First-principles data

Within DFT-PBEsol, monoclinic GaAl3PSb2As (Pm) is found to have a reciprocal of the direction-averaged inverse hole effective mass of 0.223 m_0, a GH of 34.21 GPa, an E_Hill of 87.20 GPa, a highest Gamma-point phonon wavenumber of the calculated cell of 399.4 1/cm, a ΔE_mix vs. Pm GaAl3PAs3 and Pm GaAl3PSb3 of 3.246 meV per atom and a VRH Poisson's ratio of 0.274.
Within DFT-PBE, a slab cut parallel to the (001) plane of Fe2Ni3 (slab thickness ca. 13 Å, Miller indices {110} in the underlying cubic lattice, Co substitution at the outermost Ni positions) is found to have an E_vac − EF of 4.26 eV.
The (11-20) surface of NaKCl2 (R-3m) (8.5 Å film) was studied in HSE06@PBE, where its calculated band-gap energy equals 5.65 eV.
monoclinic Cs2MnTe2 (C2/c) was studied in DFT (LDA), where its maximum site-projected spin moment equals 4.545 μ_B.
A neutral Al interstitial in WAl12 (Im-3) (26-atom cell) was studied in DFT-PBE, where its maximum host-atom displacement equals 0.609 Å.
the (11-20) trigonal Ge5Si2C surface (P3m1) (9.4 Å thick layer) was studied in DFT (LDA), where its calculated band-gap energy equals 0.32 eV.
A neutral vacant Si site (Vac_Si) (site 2 of 2) in tetragonal GeSi5N8 (I-4) (28-atom cell, μi = μi(pure element)) was studied in DFT-PBEsol, where its defect formation energy equals 10.47 eV.
Within optB88-vdW, the (100) surface of Ti3NbN4 (I4/mmm) (10.7 Å film) is found to have an E_vac − EF of 3.34 eV.